DFT results

Q: What does PBEsol ΔSCF on r²SCAN geometries give for N on O's site next to a vacancy of O in rutile GeO2 (space group P42/mnm) (charge +1, atom: N with 3 Ge at 1.79 to 1.93 Å, part of the defect) (remark: such values missed their lab check)?
A: The N 1s core-level binding energy shift relative to substitutional N on the O site in charge state -1 is 1.44 eV.

Task: estimate the r2SCAN result for V_O near the a-HfO₂/a-InGa₃Zn₂O₈ interface (layer: amorphous HfO₂, distance from interface 1: 3.4 Å, bonded atoms: 4 Hf) (remark: one site in one model; shallow levels aren't counted; a lower structure may be missing).
Answer: charge state stable throughout the band gap of amorphous InGa₃Zn₂O₈ 2 e

Q: What does HSE06 ΔSCF on r²SCAN+rVV10 geometries give for a C atom (in a molecule with no bond to the surface; bonded to 2 H, O and C) of intact adsorbed EtOH on (101) surface of α-cristobalite SiO₂ with a single-silanol density of 4.9 nm⁻² (adsorption density 0.61 nm⁻²) (remark: its lab check passed, but had no case like this)?
A: The C 1s XPS binding energy referred to the vacuum level of the surface before adsorption and calibrated to a single measured peak is 292.64 eV.

Q: What does r2SCAN give for Te on Si's site next to a vacancy of Si in diamond cubic Si (space group Fd-3m) (net spin 2 μB at charge 0 and 1 μB at charge -1) (remark: the spin is unsure; such barriers missed their lab check, and real ones can be far lower)?
A: The classical thermal barrier for electron capture from the 1D configuration-coordinate model, starting charge state 0 is 0.01 eV, the activation barrier for capture of an electron at charge 0, Marcus model is 0.01 eV and the Marcus barrier height for hole trapping at the defect with charge -1 is 0.51 eV.

Task: estimate the PBE0-D3(BJ) result for gaseous [BaEt2]2.
Answer: shortest Ba-C distance, centre to ligand 2.766 Å, longest Ba–C distance from central atom to ligand 2.880 Å, partial charge on the central Ba from IAO population analysis 1.87 e, Bader charge of the central Ba atom 1.39 e and r(M···M) between the two central atoms 3.089 Å

Q: What does unimolecular rate theory on ωB97M-V//PBE0-D3(BJ) give for gaseous SiH3Br (10 Pa diluted in 100 Pa N₂) (remark: this method missed its lab check on main-group rates)?
A: The log10 of the total unimolecular decomposition rate constant in s⁻¹ at 100 °C, one-step channels is -22.9, the log10 of the total unimolecular decomposition rate constant in s⁻¹ at 200 °C, one-step channels is -15.5, the log10 of the total unimolecular decomposition rate constant in s⁻¹ at 300 °C, one-step channels is -10.7, the log10 of the total unimolecular decomposition rate constant in s⁻¹ at 400 °C, one-step channels is -7.3 and the T at which k_uni,tot = 0.01 s⁻¹ (one-step decomposition) is 670 °C.

Task: estimate the r²SCAN-D4//ωB97X-D3(BJ) result for the gas-phase dissociative electron attachment e⁻ + IMe → C5H7N2 (SMILES [CH2]n1[c-][n+](C)cc1) + H⁻ (parent molecule: 1,3-dimethylimidazol-2-ylidene) (remark: not checked against measurements).
Answer: thermodynamic threshold (T = 0 K) 3.14 eV

Q: What does RPBE give for the C11b MoSi2(110) / 28.2 O atoms per nm² / C11b MoSi2(110) junction (listed from the bottom up, close-packed rows parallel) (remark: the same calculation in r2SCAN missed its lab check; an idealized interface; the parted faces rebuild; a lower structure may exist)?
A: The W_sep,min is 0.73 J/m².

Q: What does PBE0-D4//rev-vdW-DF2 give for the sublimation 1/2 Al2(C7H8NO)2(Me)4(s) → AlC9H14NO(g) (C7H8NO has SMILES CC([O-])c1ccccn1) (hypothetical molecular crystal isostructural with its gallium counterpart, space group P2/c, 2 formula units per primitive cell) (remark: the same calculation in rev-vdW-DF2 missed its lab check on differences between like compounds)?
A: The static sublimation energy without vibrational contributions is 142.1 kJ mol⁻¹ and the enthalpy of sublimation at 298 K, estimated as the static sublimation energy minus 2RT is 137.1 kJ mol⁻¹.

Task: estimate the r²SCAN+rVV10 result for AlN (wurtzite), Cr content 8.33% of cation sites (cell and ions relaxed to zero stress, single Al₄₄Cr₄N₄₈ SQS cell).
Answer: mean Bader net atomic charge on aluminum 2.50 e, mean Bader net atomic charge on chromium 1.58 e and mean Bader net atomic charge on nitrogen -2.42 e

Task: estimate the r²SCAN molecular dynamics result for a recoiling O atom in Al2O3 (corundum structure, bonded to 4 Al, 190-atom cell at 0 K, kicked along [-0.77 -0.23 1 0.05], 53° from pointing at a bonded neighbour, on a line that passes 0.6 Å from the O atom 2.5 Å ahead, one trajectory after a recoil of 24.8 eV).
Answer: distance of the primary knock-on atom (PKA) from its initial position at 2.62 fs 0.45 Å, distance of the primary knock-on atom (PKA) from its initial position at 3.99 fs 0.67 Å, distance of the primary knock-on atom (PKA) from its initial position at 5.44 fs 0.89 Å, distance of the primary knock-on atom (PKA) from its initial position at 8.83 fs 1.33 Å, distance of the primary knock-on atom (PKA) from its initial position at 13.35 fs 1.75 Å and distance of the primary knock-on atom (PKA) from its initial position at 19.2 fs 2.14 Å

Q: What does RPBE on rescaled r²SCAN geometries give for Fᵢ diffusion in titanium monosilicide (TiSi) (space group Pnma) (remark: not checked against measurements)?
A: The migration barrier for 3D diffusion without ZPE correction is 1.39 eV and the energy barrier to diffusion in 3D with zero-point vibrational energy from r2SCAN is 1.37 eV.

Q: What does harmonic transition-state theory on optB88-vdW//rev-vdW-DF2 give for the reaction Ru(dmpd)2* → Ru(CH3C(CH)CHC(CH2)CH3)(dmpd)* + H* on Ru(0001) precovered with 10.1 H per nm² (1.59 nm² cell, dmpd: 2,4-dimethylpentadienyl) (remark: the same calculation in rev-vdW-DF2 missed its lab check on clean surfaces' barriers; the barrier may be too high, as the path starts above the reactants' lowest state; the search may have missed a lower arrangement of the layer; any barrier to entering the layer is left out; only an estimate, as no saddle converged; may be too fast, as any rise to the separated fragments isn't counted)?
A: The base-10 logarithm of the reaction probability per incident gas molecule at 300 °C, if not blocked by the layer is -2.5.

Task: estimate the RPBE on r²SCAN+rVV10 geometries result for single Re adatom on a free-standing pristine 1H-MoSe₂ monolayer (remark: the same calculation in r2SCAN+rVV10 missed its lab check; a second code binds it more weakly).
Answer: adsorption energy at the most stable site, relative to the isolated atom (positive = bound) 1.41 eV and transition-state energy for penetration relative to the free atom -0.51 eV

Q: What does r²SCAN-D4/SMD//B3LYP-D4 give for the aqueous cleavage of the Si-O bond of Si(OPO(OH)2)(OSiH3)2-OSiH3 (a cluster model of SiO2) by HF2⁻ (associative attack at 1 molar etchant, with 3 more water molecules included explicitly) (remark: this method missed its lab check)?
A: The relative free energy of the product complex (PC) at 25 °C, with the sum of the isolated reactants set to zero is -27.5 kJ mol⁻¹.

Q: What does r²SCAN+rVV10 give for AlN (wurtzite), B content 2.08% of cation sites (cell and ions relaxed to zero stress, single Al₄₇BN₄₈ SQS cell)?
A: The density is 3.288 g/cm^3, the effective polar phonon wavenumber perpendicular to c is 676 1/cm and the effective polar optical phonon frequency parallel to the c axis is 624 1/cm.

Q: What does r2SCAN give for a Ga atom (bonded to 5 O; 3.84 Å from the defect) at interstitial H (charge +1; as a hydroxyl; nearest metals Ga at 2.5 Å, Ga at 2.5 Å, Zn at 2.5 Å, Zn at 2.5 Å and Ga at 2.6 Å) in amorphous GaZnO_x (Ga/Zn = 5/1) (remark: not checked against measurements; a learned potential made the glass; includes a lasting rearrangement of the glass; without the cell's charged background, about 0.2 eV higher per unit of positive charge; with the core hole its sign may differ)?
A: The initial-state ΔBE(Ga 1s) vs. the Ga mean in the defect-free film is 0.12 eV and the Ga 1s BE shift (initial state only, same atom, defective minus pristine) is 0.10 eV.

Q: What does r²SCAN+rVV10 give for single Cs atom on freestanding 1H-MoS₂ monolayer with one S vacancy in the top S layer (remark: not checked against measurements)?
A: The activation energy for passing through the sheet from above, starting from the landing site is 11.98 eV and the through-layer migration barrier for an atom landing on the lower face, relative to its landing site is 11.62 eV.

Task: estimate the HSE06 on r²SCAN geometries result for an O atom (bonded to 3 In and 1 Zn at 2.09 to 2.28 Å) in amorphous 5:1:6 indium-gallium-zinc oxide (quenched structure 3, no defects) (remark: such values missed their lab check; a learned potential made the glass).
Answer: nuclear quadrupole coupling constant C_Q of ¹⁷O -1.18 MHz

Q: What does r2SCAN give for an In atom (bonded to 6 O at 2.08 to 2.27 Å) in amorphous InGaZnO₄ cooled from the melt at 3 K/ps (quenched structure 7, no defects) (remark: such values missed their lab check, which had only other elements; a learned potential made the glass; the sign means little, as η is near 1)?
A: The ¹¹⁵In quadrupolar coupling constant C_Q is -174 MHz and the EFG asymmetry parameter η is 0.92.

Task: estimate the HSE06-D3(BJ)//r²SCAN+rVV10 result for the reaction NH2* + OctPO3H2 → C8H18O3P* + NH3 (OctPO3H2 = octylphosphonic acid) on a-Si₃N₄ with 4.3 NH₂/nm² and 4.3 NH/nm² (A = 2.33 nm² per cell) (remark: not checked against measurements; its edge-sharing tetrahedra may be unusually reactive; one patch of a glass that a learned potential made; the slab has a lower form).
Answer: ΔEr for non-interacting reactants going to non-interacting products, with the surface annealed -1.56 eV

Task: estimate the ωB97M-V//ωB97X-D3(BJ) result for the gas-phase dissociation SnMe4⁺ → SnMe3 + CH3⁺ (remark: not checked against measurements).
Answer: fragmentation energy at 0 K 4.11 eV

Q: What does rev-vdW-DF2 give for CH₂CH* dissociation into CH₂* and CH* on the Al/Rh-terminated RhAl(110) surface (remark: the saddle has no imaginary mode on a rigid slab)?
A: The stretched C–C distance of the dissociating bond in the transition state is 2.51 Å, the net Bader charge on the adsorbate in the activated complex is -1.28 e and the ΔZPE‡ (forward) is -0.11 eV.

Q: What does ωB97M-V/SMD//B3LYP-D4 give for the Si-O bond-breaking step in wet etching of SiO₂ (modeled by the Si(OH)₃-OSiF₃ cluster) by liquid water (microsolvated by 3 additional waters, in pure water, associative channel) (remark: this method missed its lab check)?
A: The ΔE_elec of the reactant complex vs. separated reactants is -46.9 kJ mol⁻¹, the electronic energy of the first saddle point (Si–O bond formation) measured from the separated reactants is -20.8 kJ mol⁻¹, the electronic energy of the first intermediate (adduct) relative to the separated reactants is -27.2 kJ mol⁻¹, the relative electronic energy of TS2 (H transfer, separated reactants as zero) is -15.3 kJ mol⁻¹, the electronic energy of the adduct intermediate IM2 with respect to the separated reactants is -14.7 kJ mol⁻¹ and the electronic energy change from the separated reactants to transition state 3 (Si-O bond dissociation) is 12.2 kJ mol⁻¹.

Q: What does r2SCAN give for hydrogen at an interstitial site in monoclinic hafnium oxide (charge state -1) (remark: such values missed their lab check)?
A: The initial-state chemical shift of the oxygen 1s binding energy, referenced to the perfect lattice, for the atom with the higher value of 2 distinct kinds lying 2.7 Å from the centre of the defect is -0.12 eV, the O 1s EB(defective) − EB(pristine) in the initial-state picture for an atom 2.8 Å from the defect centre is -0.16 eV, the O 1s EB(defective) − EB(pristine) in the initial-state picture for an atom 3.6 Å from the defect centre is -0.28 eV, the O 1s EB(defective) − EB(pristine) in the initial-state picture for an atom 3.9 Å from the defect centre is -0.32 eV and the O 1s EB(defective) − EB(pristine) in the initial-state picture for an atom 4.0 Å from the defect centre is -0.31 eV.

Task: estimate the rev-vdW-DF2 result for the elementary step CHOH* + * → COH* + H* on Rh(111).
Answer: stretched C-H bond length in the TS geometry (bond breaking) 1.32 Å, transition-state imaginary-mode wavenumber with immobile slab atoms, sign dropped 117 1/cm, net Bader charge on the adsorbate in the activated complex -0.14 e and ΔZPE‡ (forward) -0.09 eV

Task: estimate the rev-vdW-DF2 result for a substitutional W impurity at a lattice site 5.2 Å beneath the (111) surface of Mo.
Answer: h_W above the clean-surface top atomic plane -5.19 Å, distance of W from the ideal lattice position 0.00 Å, shortest W–Mo distance 2.64 Å, Bader effective charge of W -0.15 e and max. host atom displacement 0.01 Å

Q: What does HSE06 give for tetragonal (P42/nmc) HfO2 with uncompensated vacancies on 4.69% of the O sites (stress-free, Hf32O61 cell) (remark: not checked against measurements)?
A: The theoretical electronic band gap (counting any defect levels) is 2.1 eV.

Task: estimate the r²SCAN+rVV10 result for GaN (wurtzite), Y content 33.3% of cation sites ((0001) film, equibiaxial strain -2%, one SQS realization, cell contents Ga₃₂Y₁₆N₄₈) (remark: not checked against measurements).
Answer: thickness coupling coefficient kt² 5.6 %

Task: estimate the DD-PBE0 result for H interstitial in amorphous In-Zn-O (In:Zn = 1:1) (EF at CBM, ½H₂ as reference state, 162-atom structure no. 5) (remark: a learned potential made the glass; not checked against measurements).
Answer: minimum formation energy among the sites for charge +1 -1.22 eV, defect formation energy at the lowest-energy site (q = -1, only the hydride counted for q = -1) 0.41 eV and minimum E_form over sites (q = -1, hydroxyl next to 2 trapped electrons) 0.10 eV

Q: What does PBE0-D3(BJ)//ωB97X-D3(BJ) give for the gas-phase bond fission of Si(O)H₂ yielding SiH₂ + O (remark: not checked against measurements)?
A: The BDE at 0 K is 6.15 eV.

Q: What does LAK + Boltzmann transport with a constant relaxation time give for La3Nb2N6 (space group I4/mmm) (r2SCAN structure) (remark: the same calculation in r2SCAN missed its lab check on Hall coefficients for a constant mean free path; so anisotropic that a polycrystal's value can lie far from the mean; numerically unsure, as it hardly conducts in one direction)?
A: The ordinary low-field Hall coefficient RH for B ∥ a at 295 K (negative for electrons) is -5.38 ×10⁻¹⁰ m³/C, the RH (ordinary, B → 0, B ∥ c, T = 295 K, negative if electron-like) is -12.0 ×10⁻¹⁰ m³/C and the ordinary RH at 295 K (low-field limit, directional average, negative if electron-like) is -7.57 ×10⁻¹⁰ m³/C.